First-principles data

CHf$_2$N$_3$Nb$_2$ (P2/m)
functional: PET-OMat-S (machine-learned potential)
lowest optical phonon at the zone centre (negative if imaginary): 129.0 cm⁻¹

AuBi$_8$Ni$_3$ (R$\bar{3}$)
functional: PBEsol
lowest optical phonon at the zone centre (negative if imaginary): 33.90 cm⁻¹

VFePtPd (I-4m2)
functional: PBEsol
remark: doubtful
lowest optical phonon at the zone centre (negative if imaginary): 134.4 cm⁻¹

Au$_2$Mg$_3$Zn$_4$ (C2/m)
functional: PBEsol
lowest optical phonon at the zone centre (negative if imaginary): 59.23 cm⁻¹

CsSbSn (C2/m)
functional: PBEsol
lowest optical phonon at the zone centre (negative if imaginary): 34.30 cm⁻¹

In$_2$Mg$_4$N (I4$_1$/amd)
functional: PBEsol
lowest optical phonon at the zone centre (negative if imaginary): 66.75 cm⁻¹

AgAl$_3$Ni$_2$ (P4/mmm)
functional: PBEsol
lowest optical phonon at the zone centre (negative if imaginary): 80.17 cm⁻¹

N$_4$NbTa$_2$Zr (P$\bar{6}$m2)
functional: PBEsol
lowest optical phonon at the zone centre (negative if imaginary): 86.83 cm⁻¹

Mg6In2N (Fm-3m)
functional: PET-MAD-S 1.6 (machine-learned potential)
lowest optical phonon at the zone centre (negative if imaginary): 95.79 cm⁻¹

Ge$_2$Ti$_2$V (P4/mbm)
functional: PBEsol
lowest optical phonon at the zone centre (negative if imaginary): 129.8 cm⁻¹

Ca2ScBiO6 (P21/c)
functional: SevenNet-l3i5+D3(BJ) (machine-learned potential)
lowest optical phonon at the zone centre (negative if imaginary): 79.54 cm⁻¹

Ca$_3$N$_6$W$_2$ (I4/mmm)
functional: PBEsol
lowest optical phonon at the zone centre (negative if imaginary): 70.00 cm⁻¹

CoFe$_2$Mn$_2$ (R3m)
functional: PBEsol
lowest optical phonon at the zone centre (negative if imaginary): 118.7 cm⁻¹

CdGa$_2$GeO$_6$ (C2/c)
functional: PBEsol
lowest optical phonon at the zone centre (negative if imaginary): 20.85 cm⁻¹
mean electronic relative permittivity: 3.870
long-wavelength refractive index (mean over directions): 1.967

SrCuZn3 (Cmcm)
functional: PBEsol
lowest optical phonon at the zone centre (negative if imaginary): 59.38 cm⁻¹

CoGa$_3$Ni$_2$ (P4/mmm)
functional: SevenNet-0 (machine-learned potential)
lowest optical phonon at the zone centre (negative if imaginary): 91.03 cm⁻¹

Sr2Cu (C2/m)
functional: SevenNet-l3i5 (machine-learned potential)
lowest optical phonon at the zone centre (negative if imaginary): 51.16 cm⁻¹

Ag$_2$BaS$_2$Se$_2$Sn (C2)
functional: PET-OMat-S+D3(BJ) (machine-learned potential)
lowest optical phonon at the zone centre (negative if imaginary): 41.25 cm⁻¹

Al$_2$CoTa (P4/mmm)
functional: PBEsol
lowest optical phonon at the zone centre (negative if imaginary): 140.8 cm⁻¹

AgCu$_3$In (P$\bar{1}$)
functional: PET-OMat-S (machine-learned potential)
lowest optical phonon at the zone centre (negative if imaginary): 56.03 cm⁻¹

I$_2$O$_2$Sr$_2$Zn (I4/mmm)
functional: rVV10
lowest optical phonon at the zone centre (negative if imaginary): 53.52 cm⁻¹

HfNb$_2$Ta$_2$ (R$\bar{3}$m)
functional: PBEsol
lowest optical phonon at the zone centre (negative if imaginary): 88.53 cm⁻¹

Ba$_2$Ge$_2$OY$_2$ (I4/mmm)
functional: PBEsol
lowest optical phonon at the zone centre (negative if imaginary): 69.23 cm⁻¹

Zr2AgIn (P4/mmm)
functional: PBEsol
lowest optical phonon at the zone centre (negative if imaginary): 96.35 cm⁻¹